Calculations on the (C<sub>B</sub>–C<sub>B</sub>) defect complex in c-BN (charge -1, spin 1/2, about C1 symmetry, nucleus: B with 4 N at 1.47 to 1.58 Å, 2.86 Å from the atom with the most spin) with DD-PBE0 on HSE06 geometries (remark: this charge is never the stable one) yield an isotropic ¹¹B hyperfine coupling a of -8.71 MHz, an axial ¹¹B hyperfine coupling b (A∥ = a + 2b) of 1.57 MHz, a quadrupole coupling eQVzz/h of ¹¹B of -0.88 MHz and a net spin on the atom (in its Voronoi cell) of 0.007 electrons. With PBEsol on HSE06 geometries, we obtain for the (B<sub>Si</sub>–Vac<sub>O</sub>) defect complex in tetragonal HfSiO<sub>4</sub> [I4<sub>1</sub>/amd, No. 141] (charge 0, spin 1/2, about Cs symmetry, nucleus: B with 3 O at 1.39 Å, part of the defect, 4.13 Å from the atom with the most spin) an isotropic ¹¹B hyperfine coupling a of -0.29 MHz, an axial ¹¹B hyperfine coupling b (A∥ = a + 2b) of 1.53 MHz, a quadrupole coupling eQVzz/h of ¹¹B of 3.02 MHz and a net spin on the atom (in its Voronoi cell) of 0.076 electrons. Calculations on the (B<sub>Si</sub>–Se<sub>Si</sub>) defect complex in diamond cubic Si (charge 0, spin 1/2, about Cs symmetry, nucleus: B with 3 Si at 2.07 Å and 1 Se at 2.38 Å, part of the defect, 4.1 Å from the atom with the most spin) with PBEsol on HSE06 geometries (remark: probably depends on the cell's size) yield an isotropic ¹¹B hyperfine coupling a of 6.67 MHz, an axial ¹¹B hyperfine coupling b (A∥ = a + 2b) of 4.02 MHz, a quadrupole coupling eQVzz/h of ¹¹B of 2.62 MHz and a net spin on the atom (in its Voronoi cell) of 0.075 electrons. Calculations on B on Mg's site next to Ti on Mg's site in MgO [Fm-3m] (charge -1, spin 1, about Cs symmetry, nucleus: B with 1 O at 1.35 Å, 1 Ti at 2.17 Å and 2 Mg at 2.51 Å, part of the defect, 2.17 Å from the atom with the most spin) with PBEsol on HSE06 geometries yield an isotropic ¹¹B hyperfine coupling a of 111 MHz, an axial ¹¹B hyperfine coupling b (A∥ = a + 2b) of 11.5 MHz and a net spin on the atom (in its Voronoi cell) of 0.443 electrons.